DFT results

orthorhombic Pd₅Se [Cmmm, No. 65] by r2SCAN meta-GGA → color coordinate L* 84, color coordinate a* -1, b* 6, metric chroma C*ab 6
C10H22I2N10NiS2 [P-1] by r²SCAN+rVV10 shifted to the HSE06 gap → principal refractive index at 589 nm (43° from a) 1.73, RI at 589 nm (38° from the c axis) 1.75, n(589 nm) at 24° from the b axis 1.85
monoclinic Na₂SrNpCl₈ [P2/m, No. 10] by r²SCAN+rVV10 → V/N 28.6 Å3/atom
Ti3AuO [Pm-3m], 197Au Mössbauer spectrum by r2SCAN meta-GGA → Mössbauer quadrupole splitting of gold 0.00 mm/s